Calculated properties

We ran GGA-PBE on the neutral oxygen vacancy ($\mathrm{V_{O}}$) (site 3 of 6) in La$_{3}$YO$_{6}$ (space group P3m1) (30-atom cell) and found that its mean outward relaxation of the nearest neighbours around the defect is 0.023 angstrom and its maximum change in position of a host atom is 0.085 angstrom.
When a neutral carbon antisite on the silicon site ($\mathrm{C_{Si}}$) (site 2 of 2) in TiSiC$_{2}$ (space group P3m1) (32-atom cell) is calculated with r²SCAN, the mean outward relaxation of the nearest neighbours around the defect is -0.181 angstrom and the maximum change in position of a host atom is 0.193 angstrom.
When SrCa$_{2}$Ga$_{3}$Ge$_{3}$H$_{3}$ (space group R3) is calculated with r²SCAN, the formation energy per atom is -0.55 eV/atom.
We ran GGA-PBE on Sc$_{2}$Al (space group P6$_{3}$/mmc) and found that its mean density of states in a window of roughly ±0.2 eV centred on E$_{F}$ is 1.238 states/eV per atom.